Simulation summary

Compound  Symmetry  Theory  Result
Li2Ba  P6/mmm, #191  r2SCAN  DOS near EF (about ±0.2 eV) 0.674 states/eV per atom; mean Fermi velocity ⟨vF⟩ 4.783 10⁵ m/s
DyPbSrSbO6  F-43m, #216  SevenNet-0 (machine-learned potential)  V/N 14.8 Å³/atom